Simulation summary

Compound	Symmetry	Theory	Density of states within about 0.2 eV of the Fermi level [states/eV per atom]
La2Cu2Au3	C2/m	TASK	0.516
Ti3AuIn2	P4/mmm	optB88-vdW	0.932